{"formula": "Ca₃Ag₂F₈ (100) surface", "sg": "#10", "case": "slab thickness = 13.3 Å", "xc": "vdW-DF3-opt1", "electron affinity [eV]": 3.97}
{"formula": "Mg2HgZn2Te5", "sg": "Imm2", "case": "(100) surface, 4.4 Å film", "xc": "SOGGA", "electron affinity [eV]": 3.24}
{"formula": "Ag₂HgGeSe₃Te (010) surface", "sg": "#8", "case": "slab thickness = 8.4 Å", "xc": "PBEsol", "electron affinity [eV]": 4.53}
{"formula": "gallium(III) arsenate (GaAsO₄)", "sg": "#20", "case": "(110) facet, slab thickness = 5.0 Å", "xc": "HSE12s", "electron affinity [eV]": 4.13}
{"formula": "RbBaBr₃ (100) surface", "sg": "#59", "case": "slab thickness = 12.2 Å", "xc": "r²SCAN", "electron affinity [eV]": 1.05}
{"formula": "Ca2SnTe3", "sg": "P-3m1", "case": "(11-20) surface, 6.7 Å film", "xc": "r²SCAN", "electron affinity [eV]": 3.66}
{"formula": "GaAl2As2Sb", "sg": "Imm2", "case": "(010) surface, 18.5 Å film", "xc": "LDA", "electron affinity [eV]": 4.31}
{"formula": "Cd₂SeTe (100) surface", "sg": "#31", "case": "slab thickness = 4.5 Å", "xc": "HSE06@PBE", "electron affinity [eV]": 3.40}
{"formula": "Cd2Hg2STe3", "sg": "Cm", "case": "(010) surface, 9.0 Å film", "xc": "PBEsol", "electron affinity [eV]": 4.30}
{"formula": "SnZnS2", "case": "Cu substituting for Zn in a sheet, 1 in 8", "xc": "r2SCAN+D3(BJ)-ATM", "remark": "doubtful", "electron affinity [eV]": 5.69}
{"formula": "orthorhombic TlO₄Cl (100) surface", "case": "slab thickness = 9.3 Å", "xc": "LDA", "electron affinity [eV]": 2.91}
{"formula": "MgYAlGe₂ (112̄0) surface", "sg": "#156", "case": "slab thickness = 8.5 Å", "xc": "HSE06", "electron affinity [eV]": 3.52}
{"formula": "KAg₂PSe₄ (100) surface", "sg": "#121", "case": "slab thickness = 6.8 Å", "xc": "HISS", "electron affinity [eV]": 2.98}
{"formula": "IrAlF₆ (101̄0) surface", "sg": "#148", "case": "slab thickness = 4.3 Å", "xc": "r²SCAN", "electron affinity [eV]": 6.39}
{"formula": "Hf5SSe8Te", "sg": "Cm", "case": "sheet, 1 layer", "xc": "vdW-DF-cx", "electron affinity [eV]": 5.01}
{"formula": "CaHgI₂ (112̄0) surface", "sg": "#166", "case": "slab thickness = 11.0 Å", "xc": "r²SCAN", "electron affinity [eV]": 2.27}
{"formula": "AgSbS2", "sg": "P2/c", "case": "(010) surface, 11.4 Å film", "xc": "HSE06", "electron affinity [eV]": 3.50}
{"formula": "Hf₂PtSe₄Te₂", "sg": "#8", "case": "two-dimensional structure, 2L", "xc": "optB88-vdW", "remark": "doubtful", "electron affinity [eV]": 4.74}
{"formula": "YAgSnTe₃ (110) surface", "sg": "#11", "case": "slab thickness = 7.6 Å", "xc": "r²SCAN", "electron affinity [eV]": 3.83}
{"formula": "Zr₂SSeTe₂", "sg": "#6", "case": "two-dimensional structure, 1-layer", "xc": "r2SCAN+D3(BJ)", "electron affinity [eV]": 4.91}
{"formula": "In2S3", "case": "As substituting for S (site 3 of 3) in a sheet, 1 in 12", "xc": "r2SCAN+D4", "remark": "doubtful", "electron affinity [eV]": 5.31}
{"formula": "ilmenite-type ZnSnO3", "sg": "R-3", "case": "(10-11) surface, 8.7 Å film", "xc": "HSE06", "electron affinity [eV]": 4.92}
{"formula": "Li3LaAs2", "case": "(10-10) film, about 11 Å thick", "xc": "HSEsol", "electron affinity [eV]": 3.50}
{"formula": "Mo₂S₃Se", "sg": "#26", "case": "two-dimensional structure, 3L", "xc": "HSE06+D3", "remark": "doubtful", "electron affinity [eV]": 4.93}
{"formula": "KInGe₂O₆ (001) surface", "sg": "#15", "case": "slab thickness = 10.9 Å", "xc": "PBEsol", "electron affinity [eV]": 4.57}
{"formula": "Sn₃GeS₄Se₄", "case": "neutral selenium-site vacancy (site 1 of 4) in a sheet, cell size N_atoms = 36", "xc": "HISS", "electron affinity [eV]": 4.96}
{"formula": "Cd₂HgS₃ (112̄0) surface", "sg": "#156", "case": "slab thickness = 8.3 Å", "xc": "SCAN", "electron affinity [eV]": 4.52}
{"formula": "K₃LaBr₆ (112̄0) surface", "sg": "#148", "case": "slab thickness = 16.5 Å", "xc": "rev-vdW-DF2", "electron affinity [eV]": 2.78}
{"formula": "LiSrBi (100) surface", "sg": "#129", "case": "slab thickness = 4.8 Å", "xc": "PBEsol", "electron affinity [eV]": 2.59}
{"formula": "NaAg₂TlSe₂ (112̄0) surface", "sg": "#164", "case": "slab thickness = 4.5 Å", "xc": "HSE06", "electron affinity [eV]": 2.68}
{"formula": "Ba₂Cu₂HfS₅ (010) surface", "sg": "#12", "case": "slab thickness = 7.8 Å", "xc": "vdW-DF-C09", "electron affinity [eV]": 2.58}
{"formula": "PdTeI₂", "sg": "#11", "case": "two-dimensional structure, 2L", "xc": "rev-vdW-DF2", "electron affinity [eV]": 5.59}